Q: What does r²SCAN-D4/SMD//B3LYP-D4 give for aqueous Si-N acid hydrolysis of SiF3-NHSiH3 (SiN cluster model) with H3O⁺ (3 additional explicit H₂O, etchant at 1 mol L⁻¹, associative reaction path) (remark: this method missed its lab check; no saddle was found, so a constrained structure stands in for it; probably too high, as the hydronium must stay beside the bond)?
A: The Gibbs energy of the third transition state relative to the separated reactants (Si-N breaks, 25 °C) is 21.9 kJ/mol.

Task: estimate the LC-ωPBE-D3(BJ)/SMD//B3LYP-D4 result for H3PO4 attack on SiH2(NH2)–NHSiH3 (molecular model of hydrogen-rich SiN_x or polysilazane) in water with cleavage of the Si–N bond (3 additional explicit H₂O, etchant at 1 mol L⁻¹, associative reaction path) (remark: this method missed its lab check; no saddle was found, so a constrained structure stands in for it).
Answer: Gibbs energy of the third transition state relative to the separated reactants (Si-N breaks, 25 °C) -10.1 kJ/mol

Q: What does ωB97M-V/C-PCM//B3LYP-D4 give for attack by H2O2, with retention of its O–O bond, that ruptures the Ti–O bond of a Ti(OH)2F-OTi(OH)3 cluster representing TiO2 in aqueous medium (microsolvated by 3 extra waters, 1 mol/L etchant, metal binds the entering ligand first) (remark: this method missed its lab check; in ωB97M-V/SMD it lies below a neighboring minimum, so is no barrier from that side; includes the metal's uptake of water; the metal may hold too few waters; forms with a further bridge, which can be much lower, were left out)?
A: The Gibbs energy of the third transition state relative to the separated reactants (Ti-O forms and 2 H transfers, 25 °C) is -10.8 kJ/mol.

Q: What does ωB97M-V/C-PCM//B3LYP-D4 give for SiH(GeH3)F-H + OH⁻ (aqueous Si-H cleavage, SiGe cluster model) (3 additional explicit H₂O, etchant at 1 mol L⁻¹, associative reaction path) (remark: this method missed its lab check; in ωB97M-V/SMD it lies below a neighboring minimum, so is no barrier from that side)?
A: The Gibbs energy of the third transition state relative to the separated reactants (H transfer, 25 °C) is 16.6 kJ/mol.

Task: estimate the ωB97M-V/C-PCM//B3LYP-D4 result for the aqueous HF + H3PO4 etch step that breaks the Si-O bond of the SiO2 model cluster Si(OH)2F-OSi(OH)3 (1 M pre-complexed etchant, +3 explicit H2O, associative route) (remark: this method missed its lab check; in ωB97M-V/SMD it lies below a neighboring minimum, so is no barrier from that side).
Answer: Gibbs energy of the third transition state relative to the separated reactants (Si-O breaks, 25 °C) 37.8 kJ/mol

Q: What does PBE0-D3(BJ)/SMD//B3LYP-D4 give for Si–O bond cleavage in SiF3-OSiH3 (a cluster model of SiO2) by H3PO4 together with H3O⁺ in aqueous solution (1 M pre-complexed etchant, +3 explicit H2O, associative route) (remark: this method missed its lab check; no saddle was found, so a constrained structure stands in for it)?
A: The Gibbs energy of the third transition state relative to the separated reactants (Si-O breaks, 25 °C) is 47.3 kJ/mol.

Q: What does LC-ωPBE-D3(BJ)/SMD//B3LYP-D4 give for the aqueous cleavage of the Si-Si bond of SiH2(OH)-Si(SiH3)(GeH3)2 (a cluster model of SiGe) by HF (3 further explicit waters, etchant at 1 mol/L, associative path) (remark: this method missed its lab check; in ωB97M-V/SMD it lies below a neighboring minimum, so is no barrier from that side)?
A: The Gibbs energy of the third transition state relative to the separated reactants (H transfer, 25 °C) is 64.7 kJ/mol.

Task: estimate the ωB97M-V/SMD//B3LYP-D4 result for the aqueous cleavage of the Sn-O bond of Sn(CH3)(OH)2-OSn(OH)2CH3 (a cluster model of a tin-oxo resist) by HO2⁻ (keeping its O-O bond) (microsolvated by 3 extra waters, 1 mol/L etchant, metal binds the entering ligand first) (remark: this method missed its lab check; no saddle was found, so a constrained structure stands in for it; includes the metal's uptake of water; the metal may hold too few waters; forms with a further bridge, which can be much lower, were left out).
Answer: Gibbs energy of the third transition state relative to the separated reactants (Sn-O breaks, 25 °C) -11.8 kJ/mol

Q: What does LC-ωPBE-D3(BJ)/SMD//B3LYP-D4 give for the aqueous oxidation of the Si-Si bond of SiHF2-SiH3 (a cluster model of silicon) by HO2⁻ (3 further explicit waters, etchant at 1 mol/L, multistep oxidation) (remark: this method missed its lab check; the vibrations don't confirm a saddle)?
A: The Gibbs energy of the third transition state relative to the separated reactants (Si-O forms and Si-O breaks, 25 °C) is 20.1 kJ/mol.

Task: estimate the LC-ωPBE-D3(BJ)/SMD//B3LYP-D4 result for Zr–O bond cleavage in Zr(OH)2F-OZr(OH)3 (a cluster model of ZrO2) by HF together with H3O⁺ in aqueous solution (3 extra explicit H2O, [preassociated etchant] = 1 M, via initial coordination of the entering group to the metal) (remark: this method missed its lab check; in ωB97M-V/SMD it lies below a neighboring minimum, so is no barrier from that side; includes the metal's uptake of water; the metal may hold too few waters; forms with a further bridge, which can be much lower, were left out).
Answer: Gibbs energy of the third transition state relative to the separated reactants (2 H transfers, 25 °C) -127.5 kJ/mol

Task: estimate the LC-ωPBE-D3(BJ)/SMD//B3LYP-D4 result for the aqueous cleavage of the Ge-N bond of Ge(OH)3-NHGeH3 (a cluster model of germanium oxynitride) by F⁻ (3 additional explicit H₂O, etchant at 1 mol L⁻¹, associative reaction path) (remark: this method missed its lab check; in ωB97M-V/SMD it lies below a neighboring minimum, so is no barrier from that side).
Answer: Gibbs energy of the third transition state relative to the separated reactants (H transfer, 25 °C) 49.4 kJ/mol

Q: What does LC-ωPBE-D3(BJ)/SMD//B3LYP-D4 give for the cleavage of the Ge–Si bond by aqueous OH⁻ in the GeHF2-SiH3 cluster model of SiGe (3 additional explicit H₂O, etchant at 1 mol L⁻¹, associative reaction path) (remark: this method missed its lab check; in ωB97M-V/SMD it lies below a neighboring minimum, so is no barrier from that side)?
A: The Gibbs energy of the third transition state relative to the separated reactants (H transfer, 25 °C) is 89.8 kJ/mol.

Task: estimate the ωB97M-V/SMD//B3LYP-D4 result for the aqueous cleavage of the Ta-O bond of TaO(OH)2-OTaO(OH)2 (a cluster model of Ta2O5) by H2SO4 (3 further explicit waters, etchant at 1 mol/L, its parts already together, a path on which the metal first binds the new group) (remark: this method missed its lab check; in ωB97M-V/SMD it lies below a neighboring minimum, so is no barrier from that side; includes the metal's uptake of water; the metal may hold too few waters; forms with a further bridge, which can be much lower, were left out).
Answer: Gibbs energy of the third transition state relative to the separated reactants (H transfer, 25 °C) -90.1 kJ/mol

Q: What does r²SCAN-D4/SMD//B3LYP-D4 give for the aqueous cleavage of the Si-Si bond of SiH(OSiH3)2-SiH3 (a cluster model of silicon's native oxide) by HF (3 additional explicit H₂O, etchant at 1 mol L⁻¹, associative reaction path) (remark: this method missed its lab check; in ωB97M-V/SMD it lies below a neighboring minimum, so is no barrier from that side)?
A: The Gibbs energy of the third transition state relative to the separated reactants (2 H transfers, 25 °C) is 58.0 kJ/mol.

Q: What does r²SCAN-D4/SMD//B3LYP-D4 give for the acid attack by aqueous H3O⁺ that hydrolyzes the Si-O bond of the Si oxynitride model cluster Si(OSiH3)2(NH2)-OSiH3 (3 additional explicit H₂O, etchant at 1 mol L⁻¹, associative reaction path) (remark: this method missed its lab check; in ωB97M-V/SMD it lies below a neighboring minimum, so is no barrier from that side)?
A: The Gibbs energy of the third transition state relative to the separated reactants (H transfer, 25 °C) is 9.2 kJ/mol.

Q: What does LC-ωPBE-D3(BJ)/SMD//B3LYP-D4 give for the oxidation of the Ge–Si bond in SiGe (modeled by the cluster GeH2(SiH3)-SiH3) by H2O2 combined with NH3 in aqueous solution (stepwise oxidation mechanism, with 3 additional explicit waters, etchant as a preformed complex at 1 M) (remark: this method missed its lab check; the vibrations don't confirm a saddle)?
A: The Gibbs energy of the third transition state relative to the separated reactants (Ge-O forms, O-O breaks and 2 H transfers, 25 °C) is 102.9 kJ/mol.